Calculated properties

ωB97M-V//ωB97X-D3(BJ) gives the gas-phase DEA reaction ReO2F + e⁻ → ReO2⁻ + F (remark: not checked against measurements) a thermochemical threshold energy at 0 K of 3.45 eV.
RPBE//rev-vdW-DF2 gives CH2NH(ads) → CHNH(ads) + H(ads) on Al-terminated RuAl(100) (remark: not checked against measurements) a reaction energy (each species adsorbed separately) of 0.18 eV.
HSE06 ΔSCF on r²SCAN+rVV10 geometries predicts that a Si atom (in a molecule with no bond to the surface; bonded to 4 O) of intact adsorbed Si(OEt)4 on SiO2 (amorphous, 4.1 surface OH per nm²) (coverage = 0.69/nm2) (remark: its lab check passed, but had no case like this; one small patch, and a learned potential made the glass; the surface is metastable, as it has a lower form) has a core-level Si 2p3/2 binding energy (from the vacuum level of the adsorbate-free surface, calibrated to one measured line) of 108.04 eV and a core-level Si 2p3/2 binding-energy shift (relative to the substrate's own line) of -0.87 eV.
ωB97M-V/SMD//B3LYP-D4 predicts that intermediate 2 of Si(OH)3-NH2 + H2O (Si–N scission, NH3-assisted, aqueous, silicon nitride cluster model) (3 further explicit waters, etchant at 1 mol/L, associative path; at this point: adduct) has a Si-N Wiberg bond order (bond to the leaving group) of 0.40, an intrinsic atomic orbital charge on the central Si of 1.85 e and an intrinsic atomic orbital charge on the leaving N of -0.76 e.
transition-state theory on r²SCAN-D4//PBE0-D3(BJ) gives the gas-phase reaction SiH2I2 + HF → SiHFI2 + H2 (remark: not checked against measurements; the barrier from the reactants' complex may be much higher) a log10 of the rate per molecule in s⁻¹ under 100 Pa of the co-reactant (200 °C) of -9.0, a log10 of the rate per molecule in s⁻¹ under 100 Pa of the co-reactant (300 °C) of -6.8 and a log10 of the rate per molecule in s⁻¹ under 100 Pa of the co-reactant (400 °C) of -5.3.
r²SCAN gives an Ir substitutional on Zn in ZnO (charge +3, atom: O with 1 Ir at 1.88 Å and 3 Zn at 2.11 to 2.18 Å, 1.9 Å from the defect) a Bader charge of O (ground state) of -1.00 e and a change in the Bader charge of O (from the perfect crystal) of 0.27 e.
transition-state theory with Eckart tunneling on CCSD(T)//ωB97X-D3(BJ) predicts that the gas-phase reaction CH3CH2SH + cyclo[NHSiH2NHSiH2] → CH3CH2SSiH2NHSiH2NH2 (second reactant: a molecular model of a silazane ring of two Si; surface modeled: silicon nitride) (remark: not checked against measurements; a structure keeps a stray imaginary mode) has a log10 of the rate constant in cm³ molecule⁻¹ s⁻¹ (100 °C, high-pressure limit) of -28.5, a log10 of the rate constant in cm³ molecule⁻¹ s⁻¹ (200 °C, high-pressure limit) of -25.8, a log10 of the rate constant in cm³ molecule⁻¹ s⁻¹ (300 °C, high-pressure limit) of -24.0 and a log10 of the rate constant in cm³ molecule⁻¹ s⁻¹ (400 °C, high-pressure limit) of -22.7.
RPBE//rev-vdW-DF2 predicts that the reaction dmap* + N2H4* → Hdmap* + NH2NH* on Cu(111) (Hdmap: 1-dimethylamino-2-propanol, dmap: 1-dimethylamino-2-propoxide) has an activation barrier from the separately adsorbed reactants of 0.65 eV.
HSE06 ΔSCF on r²SCAN geometries predicts that an In atom (neighbours O at 2.05, 2.06, 2.07 and 2.11 Å; nearest metal Ga at 2.89 Å; 2.97 Å from the defect) at an O vacancy (charge +2; the missing O was bonded to 2 In and 2 Zn; nearest metals Zn at 1.9 Å, Zn at 2.3 Å, In at 2.3 Å, In at 3.0 Å and Zn at 3.3 Å) in low-density non-crystalline InGaZnO4 (mass density 4.75 g/cm³) (remark: not checked against measurements; a learned potential made the glass; the structure isn't a minimum in HSE06; includes a lasting rearrangement of the glass; without the cell's charged background, about 0.2 eV higher per unit of positive charge) has a core-level In 3d binding-energy shift (relative to its element's mean in the defect-free film) of 0.09 eV.
LDA gives Hf0.5Zr0.5O2:Ca (Pca2₁, 3.12% cation-site substitution, 1.56% of O sites vacant for charge balance) (Zr16Hf15CaO63 SQS (one configuration), (001) film, in-plane strain -1% biaxial, single domain, long axis labelled 1, polarization axis labelled 3 with its sense taken from the fluorite parent) (remark: not checked against measurements) a piezoelectric constant d33,f of a clamped film (along its normal) of -3.05 pm/V.
HSE06 predicts that an Al self-interstitial in AlN (charge +2, spin 1/2, about C3v symmetry, nucleus: Al with 4 N at 1.83 to 2.21 Å and 1 Al at 2.41 Å, 2.41 Å from the atom with the most spin, mean of 3 alike) (remark: this charge is never the stable one; the isotropic part lacks core polarization) has an isotropic ²⁷Al hyperfine coupling a of -18.0 MHz and an axial ²⁷Al hyperfine coupling b (A∥ = a + 2b) of 4.57 MHz.
HSE06-D3(BJ)//r²SCAN+rVV10 with a ωB97M-V cluster correction predicts that the etch step (*Si)GeCl3 → *SiCl + GeCl2(g) (GeCl2 leaving; once the site has reacted with 2 Cl2; Ge in place of the reacting Si atom) on Si(100)-(2×1):Cl with one Cl on each dimer atom (1.18 nm^2 surface supercell) (remark: r2SCAN+rVV10 missed its lab check on barriers; includes the strain of a crowded layer) has an activation barrier (from an intermediate) of 0.17 eV, a reverse barrier (from the adsorbed products) of 1.14 eV and an overall barrier (largest rise from any state to a later one, desorption included) of 0.44 eV.